r2SCAN+rVV10 gives a HfIr3(100)/YN(100) junction a shortest distance across of 2.29 Å and an interface dipole of 1.92 eV.

r2SCAN+rVV10 predicts that Fm-3m Au(111) on Ibam SiSe2(100), fit 2 has a shortest distance across of 2.96 Å and an interface dipole of 0.893 eV.

r2SCAN+rVV10 predicts that a Sn(100)/CuRhO2(01-12) junction has a shortest distance across of 2.19 Å and an interface dipole of -0.750 eV.

r2SCAN+rVV10 predicts that a Pd(100)/LiOH(001) junction has a shortest distance across of 2.25 Å and an interface dipole of 2.50 eV.